formula	space group	method	formation energy from the elements [eV per atom]
P2TeSeS	C2/m	PET-OMat-S+D3(BJ) (machine-learned potential)	0.01